DFT results

densified amorphous SiO2, one CO molecule, at one cell's lowest site, centred 2.85 Å from the nearest atom of the undisturbed glass, closest contact C to O 2.77 Å, at rest / r2SCAN+rVV10 (remark: the glass is a bond-switching model) / q_Bader(molecule) -0.01 e / molecular bond length d 1.139 Å / maximum displacement magnitude among the glass matrix atoms 0.06 Å / strain energy E_strain of the host glass 0.01 eV
Si46N32C26H28 model of a-SiCN:H at 21 at% H, one H2O molecule, energetically preferred site in one glass model, centered 2.05 Å from the nearest atom of the unperturbed network, closest approach H–H at 2.00 Å, guest at rest / r2SCAN+rVV10 (remark: the glass is a bond-switching model; for the intact gas, which may also react with the glass) / q_Bader(molecule) -0.02 e / r_max (longest bond in the molecule) 0.978 Å / maximum displacement magnitude among the glass matrix atoms 0.50 Å / strain energy E_strain of the host glass 0.15 eV
BPSG dielectric containing three boron and two phosphorus atoms per 14 silicon atoms (represented by Si28B6P4O75), one CO2 molecule, solute at rest in its lowest-energy site in one amorphous cell, centred 2.88 Å from the nearest atom of the solute-free host, minimum solute–host separation r(O–B) = 2.71 Å / r2SCAN+rVV10 (remark: the glass is a bond-switching model) / q_Bader(molecule) -0.01 e / r_max (longest bond in the molecule) 1.170 Å / maximum displacement magnitude among the glass matrix atoms 0.18 Å / strain energy E_strain of the host glass 0.06 eV
organosilicate glass (SiCOH) with CH3/Si = 1/3 (Si30C10O55H30 model), one NH3 molecule, at the transition state in the bottleneck of one simulation cell, within a ring of 10 Si and 10 O, centered 0.9 Å from the nearest atom of the unperturbed glass, shortest contact H···O 2.10 Å / r2SCAN+rVV10 (remark: the glass is a bond-switching model; a lower path may be missing) / q_Bader(molecule) 0.02 e / r_max (longest bond in the molecule) 1.018 Å / maximum displacement magnitude among the glass matrix atoms 1.76 Å / strain energy E_strain of the host glass 0.61 eV